Simulation summary

| Formula | Symmetry | Theory | Imaginary part of the interband dielectric function at 0.5 eV | Imaginary part of the interband dielectric function at 0.75 eV | Imaginary part of the interband dielectric function at 1 eV | Imaginary part of the interband dielectric function at 1.25 eV | Imaginary part of the interband dielectric function at 1.5 eV | Imaginary part of the interband dielectric function at 2 eV |
|---|---|---|---|---|---|---|---|---|
| copper iridium telluride CuIrTe4 | C2/m, monoclinic | r²SCAN+rVV10 | 32 | 40 | 44 | 38 | 33 | 22 |